Calculated properties

[r2SCAN] iron indium selenide in I-42m, no. 121, (101) surface, 10.3 Å slab: electron affinity = 4.88 eV
[r2SCAN+D3(BJ)] 1T-hafnium diselenide, nanosheet, 2L: electron affinity = 4.97 eV